Crystal & Space group & Case & Functional & Remark & Highest optical phonon frequency at Γ [cm^-1] \\
\hline
Cr2MoVN4 & P3m1 & +1.6% biaxial strain in the (0001) plane & MACE-MPA-0 (machine-learned potential) & without LO-TO splitting & 539 \\
LiGaS2 & I-42d & - & DFT-r2SCAN & without LO-TO splitting & 380 \\
CoPd$_3$ & No. 221 & - & DFT-PBEsol & without LO-TO splitting & 235 \\
BaPd$_2$Si & No. 166 & - & DFT-PBEsol & without LO-TO splitting & 297 \\